Calculated properties

At the HISS level, a twofold-coordinated N with a dangling bond (bonded to two Si) near Si$_{3}$N$_{4}$/Al$_{0.25}$Ga$_{0.75}$N interfaces on polar Al$_{0.25}$Ga$_{0.75}$N faces (3.3 Å into the amorphous Si3N4 from interface 1, the metal face, (0001), of Al0.25Ga0.75N against Si3N4) (remark: one site in one model; one charge is only metastable; the glass itself may hold the carrier; the same calculation in HSE06 missed its lab check) shows a transition level above valence band of Al0.25Ga0.75N (+1/0) of 0.49 eV.